Computed values

Within r2SCAN, the (311) facet of VRuAs (F4̄3m) (top layer Ru, then As) is found to have an electron work function of 3.9 eV.